clean (110)-oriented RuAl surface, O atom (in C5CrO5; bonded to C, and to Ru of the surface; one of 2 alike) of reacted Cr(CO)6 (split into C5CrO5 (on Al and Ru) and CO (on Al and Ru)), adsorption density 1.00 nm⁻² / PBEsol ΔSCF on r²SCAN+rVV10 geometries (remark: its lab check passed, but had no case like this; other products may be lower) / Fermi-referenced O 1s XPS binding energy calibrated to a single measured peak 530.94 eV